DD-PBE0 on HSE06 geometries run on zinc-blende Si0.5Ge0.5, point defect Ni_{Si}, an ordered alloy, charge +1, spin 1/2, about C3v symmetry, nucleus: Ge with 4 Si at 2.40 Å, 6.04 Å from the atom with the most spin, mean of 3 alike (remark: sensitive to the k-mesh; the isotropic part lacks core polarization) finished: ⁷³Ge Fermi contact hyperfine interaction = -5.00 MHz, anisotropic ⁷³Ge hyperfine coupling constant b (A∥ = a + 2b) = -1.58 MHz
LAK with a full core hole on r²SCAN geometries run on In-Ga-Zn oxide (amorphous, 2:1:3 metal atomic ratio), O atom (neighbours Ga at 1.91 Å (which has 4 O), Zn at 2.00 Å (4 O), Zn at 2.11 Å (4 O), In at 2.17 Å (4 O)), pristine, quenched model 3, 1 eV broadening, energies calibrated against the measured ZnO peak (remark: not checked against measurements; a learned potential made the glass) finished: O K-edge absorption cross section at the 1st of 5 peaks = 1.02 Mb, absolute height of the 2nd of 5 peaks in the oxygen K-edge absorption spectrum = 1.04 Mb, O K-edge NEXAFS cross section at the 3rd of 5 maxima = 0.65 Mb, O K-edge XAS peak cross-section (peak 4 of 5) = 0.39 Mb, O K-edge XAS peak cross-section (peak 5 of 5) = 0.38 Mb
r²SCAN with HSE06 band edges run on bixbyite Sc2O3, point defect Ru_{Sc}, Wyckoff 8a site with 6 O neighbours, mean distance 2.12 Å, under the most favourable growth conditions, Δμ_Ru = 0 eV and Δμ_Sc = -6.96 eV relative to the elemental phases (remark: not converged with the cell's size; not checked against measurements) finished: formation energy at the VBM for charge state +3 = -4.25 eV
DFT (PBEsol) run on adsorbate-free Ir(111), band of the bend of CH bonded to two C and Ir (mixed with the C-C stretch of CH bonded to two C and Ir; the highest in wavenumber of 5 such; 2 modes per cell) at the reacting site after the step RuCp2 → Ru(C5H5)* + C5H5*, slab model with a cell area of 1.0 nm² (remark: not checked against measurements; the product may have lower forms) finished: IR intensity per cell with the field normal to the surface = 0.1 km/mol
RPBE//rev-vdW-DF2 run on an adlayer of OH on Al-terminated Ni2Al3(10-11), 1.21 nm² cell (remark: not checked against measurements; the surface itself rearranges; at best metastable in rev-vdW-DF2) finished: E_f per adsorbate at 14.1 nm⁻² (average, referenced to H2O(g) and H2(g)) = -1.06 eV, E_f per adsorbate at 14.9 nm⁻² (average, referenced to H2O(g) and H2(g)) = -1.01 eV, E_f per adsorbate at 16.5 nm⁻² (average, referenced to H2O(g) and H2(g)) = -0.89 eV, E_f per adsorbate at 17.4 nm⁻² (average, referenced to H2O(g) and H2(g)) = -0.81 eV
r²SCAN+rVV10 run on hydroxylated α-cristobalite SiO2(101) (single silanols, 4.9 OH/nm²), O atom (bonded to C and Zr; one of 4 alike) of intact adsorbed Zr(OiPr)4, θ = 0.61 nm⁻² (remark: at best metastable, as a reacted form is lower) finished: internuclear distance of the oxygen-carbon bond = 1.41 Å, internuclear distance of the oxygen-zirconium bond = 1.93 Å, height z (z = 0 at the top heavy atom of the adsorbate-free surface) = 4.0 Å
LAK on r²SCAN geometries run on amorphous In-Ga-Zn oxide (In:Ga:Zn = 1:1:4), O atom (bonded to 2 Ga and 1 Zn; 2.83 Å from the defect) at an O vacancy holding two H (charge +2; as one H on metal and a hydroxyl; the missing O was bonded to 1 In, 1 Ga and 2 Zn; nearest metals Ga at 1.9 Å, Zn at 2.0 Å, In at 2.6 Å, Ga at 3.3 Å and Zn at 3.5 Å) (remark: such values missed their lab check; a learned potential made the glass; the structure isn't a minimum in HSE06; the sign means little, as η is near 1) finished: C_Q (e²qQ/h) of ¹⁷O = -3.80 MHz
r2SCAN meta-GGA run on tungstenite (WS2) [#194], Ta_{W}–H_{i} complex, 2H polytype, at the measured lattice, charge 0, C2v symmetry, atom: the defect's H, with 2 W and 1 Ta as neighbours finished: largest eigenvalue of the on-site force-constant matrix (all other atoms held fixed) = 9.79 eV/Å², on-site force constant along the intermediate principal axis (all other atoms fixed) = 9.45 eV/Å², on-site IFC (softest axis, other atoms fixed) = 2.16 eV/Å², harmonic zero-point energy difference (H minus D) = 72 meV
LAK on r²SCAN geometries run on In-Ga-Zn oxide (amorphous, 4:1:1 metal atomic ratio), In atom (bonded to 6 O; 2.67 Å from the defect) at interstitial H (charge -1; as a hydroxyl; nearest metals In at 2.5 Å, In at 2.7 Å, In at 2.8 Å, In at 3.2 Å and In at 3.3 Å) (remark: such values missed their lab check, which had only other elements; a learned potential made the glass; metals trap two of the electrons, and in HSE06 such forms are almost never as stable as charge +1; includes a lasting rearrangement of the glass) finished: quadrupole coupling constant C_Q of ¹¹⁵In = 100 MHz
HSE06 hybrid DFT run on zinc-blende CdTe [#216], point defect Mo_{Cd}, μ_tot(q = +1) = 3 μB, μ_tot(q = 0) = 4 μB finished: (+1/0) level relative to the valence band maximum = 0.89 eV, donor ionization energy (+1/0) = 0.63 eV
r2SCAN meta-GGA run on In-Ga-Zn oxide (amorphous, 3:2:1 metal atomic ratio), O atom (bonded to 3 In; 3.77 Å from the defect) at an O vacancy holding two H (charge 0; as two H on metals; the missing O was bonded to 3 In and 1 Ga; nearest metals In at 2.1 Å, Ga at 2.2 Å, In at 2.4 Å, In at 2.4 Å and Ga at 3.7 Å) (remark: not checked against measurements; a learned potential made the glass; with the core hole its sign may differ) finished: O 1s binding energy shift in the initial-state approximation, relative to the O mean in the pristine film = -0.38 eV, initial-state chemical shift of the O 1s XPS binding energy from the same atom's defect-free value = -0.09 eV
rev-vdW-DF2 run on the reaction Al(C2H5)3* → Al(C2H5)2* + C2H5* on Al/Ni-terminated NiAl(110) precovered with 2.1 PF3 per nm², 0.94 nm² cell (remark: this method missed its lab check on clean surfaces' barriers) finished: activation energy (E_a) relative to the adsorbed reactant state = 0.06 eV, transition-state energy referenced to the vapour-phase reactant = -1.05 eV, difference in gas-referenced transition-state energy between the covered and clean surfaces (covered − clean) = -0.07 eV
HSE06 on r²SCAN geometries run on GaN (space group P63mc) doped with 1.2×10²¹ cm⁻³ Mn (2.78% of the Ga sublattice), neutral dopants in a periodic supercell, lattice constants fixed at the undoped r2SCAN values, 3m site symmetry, without SOC (remark: not checked against measurements) finished: VBM shift upon doping, with host-core alignment = -0.083 eV, spectral weight retained by the valence band edge = 79 %, fraction of the valence band edge state on manganese = 1.3 %, VBM exchange splitting ΔE_ex (minority − majority) = 0.057 eV, CBM shift upon doping, with host-core alignment = 0.049 eV, CBM spectral weight = 99 %
r²SCAN ΔSCF on r²SCAN+rVV10 geometries run on Si3N4(0001) (β phase, NH2: 6.0 nm⁻², NH: 6.0 nm⁻²), surface N atom (bonded to H and Si, and to Si of the adsorbate; accepting an H bond from N, donating an H bond to N; 0.1 Å above the adsorbate-free surface's top heavy atom) beside the adsorbed product of the step N-H* + SiH(NMe2)3 → N-Si(NMe2)3* + H2, θ = 0.67 nm⁻² (remark: its lab check passed, but had no case like this; the product may have lower forms) finished: N 1s binding energy (referenced to the vacuum level of the adsorbate-free surface, calibrated to one measured line) = 401.24 eV, N 1s CLS relative to the substrate component = 0.82 eV, N 1s initial-state shift vs. the substrate line = 0.47 eV, ΔBE_final(N 1s) vs. substrate peak = 0.35 eV
optB88-vdW//rev-vdW-DF2 run on the reaction H2O* → OH* + H* on Rh(211) precovered with 1.7 hfac per nm², 1.78 nm² cell, hfac: hexafluoroacetylacetonate (remark: the same calculation in rev-vdW-DF2 missed its lab check on clean surfaces' barriers; the layer has a lower arrangement that the search missed; counts from the reactant's rearranged layer; the search may have missed a lower arrangement of the layer; any barrier to entering the layer is left out) finished: transition-state energy referenced to the vapour-phase reactant = 0.04 eV
r2SCAN meta-GGA run on Ga-Zn-O in the amorphous phase (Ga:Zn at. ratio 5:1), Ga atom (bonded to 5 O; 3.22 Å from the defect) at interstitial H (charge -1; as a hydroxyl; nearest metals Zn at 2.3 Å, Ga at 2.3 Å, Ga at 2.4 Å, Ga at 2.7 Å and Ga at 3.0 Å) (remark: such values missed their lab check; a learned potential made the glass; metals trap two of the electrons; includes a lasting rearrangement of the glass) finished: NQCC C_Q for Ga-71 = -14.6 MHz, quadrupolar asymmetry = 0.49